Y$_{2}$Cr$_{3}$O$_{12}$ (space group P-4), no spin / r2SCAN+U / formation energy -2.33 eV atom⁻¹
Ba$_{2}$SiS$_{4}$ (space group Pnma) / r2SCANh / formation energy -1.93 eV atom⁻¹
Hf$_{3}$AlN (space group Cmcm) / DFT (r2SCAN) / formation energy -1.05 eV atom⁻¹
CsLuCdTe$_{3}$ (space group Cmcm) / HSEsol / formation energy -1.22 eV atom⁻¹
CuZn$_{2}$GaSe$_{4}$ (space group Pmn2$_{1}$) / r2SCAN+rVV10 / formation energy -0.68 eV atom⁻¹
RbMnO$_{2}$ (space group P2$_{1}$/m) / r2SCAN+U+rVV10 / formation energy -1.88 eV atom⁻¹
CsLi3Te2 (space group P4/nmm) / DFT (r2SCAN) / formation energy -1.21 eV atom⁻¹
HfTaB$_{4}$ (space group Immm) / DFT (r2SCAN) / formation energy -0.88 eV atom⁻¹
Sr$_{2}$SeI$_{2}$ (space group P-3m1) / DFT (PBE) / formation energy -1.85 eV atom⁻¹
CoMnPt2O6 (space group Cmmm) / DFT (r2SCAN) / formation energy -1.02 eV atom⁻¹
Ta$_{4}$TeBr (space group P4mm) / r2SCAN+rVV10 / formation energy -0.17 eV atom⁻¹
CrWO$_{4}$ (space group C2/m) / r2SCAN+rVV10 / formation energy -2.40 eV atom⁻¹
MgMnWBr$_{7}$ (space group P2) / r2SCAN+U+rVV10 / formation energy -1.07 eV atom⁻¹
La$_{2}$SnCl$_{2}$ (space group P-3m1) / DFT (PBE) / formation energy -1.66 eV atom⁻¹
Cu$_{3}$B$_{4}$S$_{8}$ (space group P-4) / DFT (PBE) / formation energy -0.34 eV atom⁻¹
CsCd₃AuTe₄ (space group I4̄m2) / r2SCAN+rVV10 / formation energy -0.53 eV atom⁻¹